| compound | case | functional | remark | lowest removal energy found among the sites, with any ligands supplied by the surface [eV] |
|---|---|---|---|---|
| Br adsorbed on clean GaAs(110), coverage 4.4 nm⁻² | removal of one surface atom as GaBr(g), in-plane supercell area: 1.35 nm2 | HSE06//r2SCAN+rVV10 | not checked against measurements; a rebuilt layer, which a real surface needn't reach; an upper bound | 3.21 |